DFT results

crystal, functional, remark, result
orthorhombic CaAg(010)/trigonal SrMg₂Bi₂(0001) stack, r²SCAN+rVV10, -, shortest distance across the interface 2.92 Å; dipole-induced potential shift at the interface -0.815 eV
Pnna SnWO4(010) on Cmcm Ta3N5(110), r²SCAN+rVV10, -, work of separation 0.512 J/m^2; shortest distance across the interface 2.00 Å; dipole-induced potential shift at the interface -0.340 eV
trigonal Ta₂N(101̄0)/cubic Sr₃SnO(100) stack, r²SCAN+rVV10, -, work of separation 2.82 J/m^2; shortest distance across the interface 2.11 Å; contact potential difference Φ(film) − Φ(substrate) 1.26 eV
orthorhombic SiB₃(110) with an orthorhombic SrRuO₃(010) overlayer, r²SCAN+rVV10 with HSE06 band edges, this method failed a lab check: a barrier's change between two metals on one substrate, Schottky barrier height for electrons 1.22 eV; Schottky barrier height for holes 0.969 eV